Task: estimate the PBEsol result for adsorbed atomic H on the (111) surface of cubic Co (Fm$\bar{3}$m) ((332) stepped face, unreconstructed, 11.3 Å terraces, B step (close-packed, with triangular microfacet), step-bound H in an fcc hollow at one per 7.3 Å of step, touching 1 Co at the step foot and 2 Co of the terrace).
Answer: height relative to the unrelaxed step edge -1.00 Å, signed horizontal distance from the ideal, unrelaxed step edge (downhill positive) 2.16 Å and minimum H-Co distance 1.69 Å

Q: What does optB86b-vdW on r²SCAN geometries give for La on Ti's site in Ti2AlN (P63/mmc) (remark: not checked against measurements)?
A: The dissolution energy of La with elemental bulk La and Ti as reference states is 3.45 eV.

Task: estimate the optB88-vdW//rev-vdW-DF2 result for the reaction Ir(EtCp)(chd)* → Ir(cyclo[CH2CHCHCHCHCH])(EtCp)* + H* on Ir(111) precovered with 5.6 NH per nm² (1.61 nm² cell, chd: 1,3-cyclohexadiene) (remark: the same calculation in rev-vdW-DF2 missed its lab check on clean surfaces' barriers; the layer rearranges into a lower form than its reference; counts from the reactant's rearranged layer; the search may have missed a lower arrangement of the layer).
Answer: activation energy (E$_a$) relative to the adsorbed reactant state 1.14 eV

Task: estimate the HSE06-D3(BJ)//r²SCAN+rVV10 result for the etch step (*N)2(*NH)SiH + HCl(g) → (*N)2(*NH)SiCl + H2(g) (HCl replacing H) on β-Si$_3$N$_4$(0001) surface with 6.0 Si-H and 6.0 NH groups per nm² (supercell cross-section 1.50 nm²).
Answer: calculated energy gap E$_g$ of the thin slab with its surface states prior to the reaction 4.92 eV, slab HOMO energy vs. vacuum before the reaction step -5.74 eV, LUMO level of the slab before the etch step (E$_{vac}$ = 0) -0.82 eV, calculated thin-slab band gap including surface states at the transition state 4.93 eV, calculated thin-slab E$_{gap}$ incl. surface states after reaction and desorption of any volatile product 4.95 eV and highest occupied energy level of the slab relative to vacuum after the reaction step and removal of any gaseous product -5.94 eV

Task: estimate the HSE06 result for V_O with added H near the a-SiO$_2$/a-InGaZnO$_4$ interface (d$_{int}$ = 5.6 Å (in a-SiO$_2$, from interface #2)) (remark: one site in one model; the passivant doesn't stay bonded at the defect; not checked against measurements).
Answer: energy change on passivation, atoms exchanged with H$_2$ molecules, Fermi level at midgap of amorphous InGaZnO$_4$ (negative if exothermic) -0.20 eV

Q: What does ωB97M-V//ωB97X-D3(BJ) give for the gas-phase dissociation Hf(OMe)4(SMe2) → Hf(OMe)3(SMe2) + OCH3 (remark: not checked against measurements)?
A: The BDE(0 K) is 5.13 eV.

Task: estimate the HSE06-D3(BJ)//r²SCAN+rVV10 result for the reaction GeH3SiH3(g) → GeH2SiH3* + H* (dissociative adsorption; GeH2SiH3 goes to the Ge rest atom and H to the Ge adatom) at an adatom and the nearest rest atom (bare Ge and bare Ge) on clean (111) surface of germanium in its 2×2 adatom reconstruction (periodic surface cell, 1.66 nm²) (remark: not checked against measurements).
Answer: adsorption energy of the reactant before it reacts (negative values mean binding) -0.56 eV and energy of the product relative to the separated reactants -1.51 eV

Q: What does HSE06 (partly with r²SCAN force constants) + T-matrix and Boltzmann transport give for germanium replacing arsenic in zinc-blende AlAs (defect charge +1, spin moment 2 μ$_B$, concentration 1·10²⁰ cm⁻³, neglecting scattering by free electrons and holes) (remark: the same calculation in r2SCAN missed its lab check on dopants that give free carriers; leaves out scattering by the defect's spin or reorientation; rough, as its electronic state depends on the k-points)?
A: The average inverse relaxation time for phonon-defect scattering at 0.5 THz (mass term only) is 1.5e-05 ns⁻¹, the average inverse relaxation time for phonon-defect scattering at 1 THz (mass term only) is 0.00027 ns⁻¹, the average inverse relaxation time for phonon-defect scattering at 1.5 THz (mass term only) is 0.0017 ns⁻¹, the average inverse relaxation time for phonon-defect scattering at 2 THz (mass term only) is 0.0077 ns⁻¹, the average inverse relaxation time for phonon-defect scattering at 3 THz (mass term only) is 0.084 ns⁻¹ and the average inverse relaxation time for phonon-defect scattering at 4 THz (mass term only) is 0.093 ns⁻¹.

Task: estimate the r²SCAN result for tetragonal Al$_3$Ti (I4/mmm) (D0₂₂-type, tensile strain along [001] with all other stress components relaxed) (remark: past the first instability in r2SCAN).
Answer: volumetric strain at a tensile strain of 22.5% 19.0 %, volumetric strain at a tensile strain of 25% 21.4 %, volumetric strain at a tensile strain of 27.5% 23.7 %, volumetric strain at a tensile strain of 30% 26.1 % and volumetric strain at a tensile strain of 32.5% 28.4 %

Q: What does RPBE//rev-vdW-DF2 give for the reaction Si2Cl6* → SiCl2SiCl3* + Cl* on Si-terminated tetragonal MoSi2(112) precovered with 16.9 Si per nm² (1.24 nm² cell) (remark: the layer has a lower arrangement that the search missed; the surface itself rearranges; counts from the reactant's rearranged layer; DFT didn't follow the whole path; the clean surface's value is doubtful)?
A: The transition-state destabilisation relative to the clean surface, both energies referenced to the gas (positive = less stable) is 0.08 eV.

Task: estimate the r²SCAN+rVV10 result for rock-salt CaO with 4 Sr for Ca in 16 formula units (one quasi-random cell, stress-free, space group Fmm2) (remark: not checked against measurements).
Answer: O-projected weight of the valence band edge 0.93, Sr-projected weight of the valence band edge 0.07, normalized projection of the CBM onto Ca atoms 0.67 and normalized projection of the CBM onto Sr atoms 0.31

Q: What does TASK on r²SCAN geometries give for Si-doped AlP (F-43m, 3.8×10²⁰ cm⁻³, 1.56% of Al sites substituted) (neutral dopants in a periodic supercell, undoped r2SCAN lattice parameters, without SOC) (remark: the same calculation in HSE06 missed its lab check)?
A: The calculated carrier-induced bandgap shift at matched electron density (undoped host, uniform neutralising background) is -0.026 eV, the optical mass of the pristine host at the same free-electron density with compensating jellium is 0.371 mₑ and the unscreened plasma frequency of the undoped host with the same number of electrons in a jellium background is 1.19 eV.

Task: estimate the HSE06 result for a complex of calcium replacing gallium and the oxygen vacancy in monoclinic Ga$_2$O$_3$ (mean bond lengths 1.91 Å to the 3 Ga neighbours of the O site and 2.00 Å to the 6 O neighbours of the Ga site, net magnetization 1 μB at charge 0 and 0 μB at charge -1, metastable configuration of charge -1) (remark: one charge is never the lowest (negative U); the host also self-traps holes; such energies were too low in their lab check).
Answer: vertical luminescence energy for valence-band hole capture, initial defect charge -1 1.77 eV

Task: estimate the ωB97M-V/SMD//B3LYP-D4 result for aqueous Ge–Ge hydrolysis of the germanium model cluster GeH$_2$(GeH$_3$)–GeH$_3$ (with 1 more explicit water, in pure H2O, direct path bypassing any adduct) (remark: this method missed its lab check).
Answer: electronic energy of the reactant complex relative to the isolated reactants -17.9 kJ mol⁻¹, electronic energy of the transition state relative to the separated reactants (Ge-O forms, Ge-Ge breaks and H transfer) 156.0 kJ/mol and relative electronic energy of the product complex (separated reactants set to zero) 7.5 kJ mol⁻¹

Q: What does r²SCAN ΔSCF give for an O atom (of a hydroxyl; neighbours Zn at 2.00 Å (which has 4 O), In at 2.26 Å (5 O), In at 2.34 Å (6 O); H at 0.980 Å; 0.98 Å from the defect) at interstitial H (charge -1; as a hydroxyl; nearest metals In at 2.4 Å, Zn at 2.4 Å, In at 2.5 Å, Ga at 2.6 Å and In at 3.1 Å) in amorphous mixed oxide of indium, gallium and zinc in the atomic proportions 3:2:1 (remark: a learned potential made the glass; metals trap two of the electrons, and in HSE06 such forms are almost never as stable as charge +1; without the cell's charged background, about 0.2 eV higher per unit of positive charge)?
A: The O 1s core-level binding energy shift relative to the O average in the defect-free film is 1.13 eV.

Task: estimate the PBEsol ΔSCF on r²SCAN+rVV10 geometries result for a B atom (in a molecule with no bond to the surface; bonded to 3 O) of intact adsorbed B(OMe)3 on (101)-oriented α-cristobalite SiO$_2$ with a single-silanol surface concentration of 4.9 × 10¹⁴ cm⁻² (coverage = 0.61/nm2) (remark: its lab check passed, but had no case like this).
Answer: B 1s core ionization energy (relative to the vacuum level of the surface with no adsorbate, calibrated using one experimental peak) 198.60 eV